{"formula": "short-circuited ZrN(111)/Hf0.5Zr0.5O2(001)/ZrN(111) capacitor with a polar Pca2_1 film and N-terminated electrodes", "case": "d = 8 cation planes, ordered cation sublattice, B1-phase ZrN strained to be commensurate with the film, one domain, abrupt junctions, P referred to the cubic fluorite parent phase", "xc": "LDA on r2SCAN+rVV10 geometries", "remark": "the same calculation in HSE06 missed its lab check; the electrode is strained by up to 6.7%; an electrode reconstructed", "electron Schottky barrier height with polarization pointing away from the interface [eV]": 0.55, "Φn (P pointing toward the interface) [eV]": 1.04, "hole barrier height for polarization directed away from the interface [eV]": 3.46, "EF − EV at the interface that the polarisation points towards [eV]": 2.98}
{"formula": "Ir", "sg": "Fm-3m", "case": "unsupported (110) film with a thickness of 3.95 nm, made, 29-atomic-layer film with current flowing along [1-10] at 300 K", "xc": "RPBE on rescaled r2SCAN geometries", "remark": "not checked against measurements; a lower magnetic state may have been missed", "width-normalized ballistic conductance [G₀/nm]": 80.3, "conductance per unit cross-section in the ballistic limit [×10¹⁵ S/m²]": 1.56, "ballistic conductance per unit area normalised by its bulk value": 0.783, "conductivity ratio σ/σ_bulk assuming equal, constant relaxation times": 0.639}